Calculated properties

Q: What does HSE06 hybrid DFT give for CuHf$_2$V$_6$O$_{18}$ (P$\bar{1}$)?
A: The ΔE$_f$ is -2.63 eV/atom.

Task: estimate the r2SCAN meta-GGA result for the (111) facet of Ru$_2$VGe (Fm$\bar{3}$m).
Answer: E$_{surf}$ 2.24 J/m²

Q: What does r2SCAN meta-GGA give for the (100) facet of hermannroseite (CaCu(PO$_4$)(OH))?
A: The valence band maximum below the vacuum level is 6.00 eV.

Task: estimate the r2SCAN meta-GGA result for Pr$_2$PtS$_5$ (Pbam) (remark: 4f levels left out).
Answer: theoretical energy band gap 0.19 eV

Task: estimate the G0W0 from r²SCAN (with r²SCAN's spin-orbit coupling added) result for bismuthinite (Bi2S3) (Pnma).
Answer: theoretical min. direct gap (G0W0, incl. SOC) 1.52 eV and lowest direct bandgap relative to the fundamental bandgap (one-shot GW with spin-orbit interaction) 0.03 eV

Q: What does r2SCAN meta-GGA give for MgCdO2 (Pna21)?
A: The bulk elastic modulus is 116 GPa.

Task: estimate the r2SCAN meta-GGA result for Co$_2$TaAl (P6$_3$/mmc).
Answer: ΔE$_f$ -0.32 eV/atom

Task: estimate the r²SCAN+rVV10 result for NaMg$_2$GaTe$_4$ (C2/m).
Answer: rigidity modulus 10 GPa and Young's modulus 27 GPa

Task: estimate the r²SCAN+rVV10 result for Cs$_2$AuIn$_6$ (I4/mmm).
Answer: bulk elastic modulus 21 GPa

Q: What does r2SCAN meta-GGA give for Fe$_4$BP$_2$ (I4/mcm) (remark: the magnetic order is undecided)?
A: The largest atomic magnetic moment is 2.13 μB, the net magnetization is 0.00 T, the unsigned degree of spin polarisation at E$_F$ is 0.00 % and the magnetic energy difference ΔE = E$_{other}$ − E$_{FM}$ (lowest-energy other order) is -4 meV per magnetic atom.

Q: What does r²SCAN+rVV10, against HSE06's band edges give for interstitial H in zinc-blende GeSi (F-43m)?
A: The donor level below the CBM is 0.68 eV, the acceptor energy level E$_A$ measured from the top of the valence band is 0.41 eV, the depth of the defect's deepest level from the nearer band edge is 0.41 eV and the defect formation energy of interstitial hydrogen in the +1 charge state for E$_F$ at the top of the valence band is 1.78 eV.

Task: estimate the r²SCAN+U, scaled to measurement result for Mg$_{10}$Hg$_2$B$_{18}$O$_{39}$ (Cm).
Answer: E$_{em}$(Mn²⁺) from r²SCAN+U 2.33 eV

Task: estimate the r²SCAN0 result for PdF2 (Pa-3).
Answer: theoretical energy band gap 4.67 eV

Q: What does r2SCAN meta-GGA give for Zr$_9$N$_{10}$ (R$\bar{3}$m)?
A: The ΔE$_f$ is -1.78 eV/atom.

Q: What does HSE06 hybrid DFT give for Ga$_4$Al$_2$O$_9$ (P$\bar{3}$c1)?
A: The minimum vertical separation between the two lowest conduction bands near the CBM (HSE06, up to 5 eV) is 1.17 eV.

Task: estimate the r²SCAN+U result for the (100) facet of Cu$_2$Mn$_3$O$_8$ (C2/m) (on: cation).
Answer: adsorption energy of CO at a cation site -0.62 eV, adsorption energy of H$_2$O at a cation site -0.92 eV and relative energy of adsorption ΔE$_{ad}$(CO) − ΔE$_{ad}$(H$_2$O) at a surface metal or metalloid ion 0.30 eV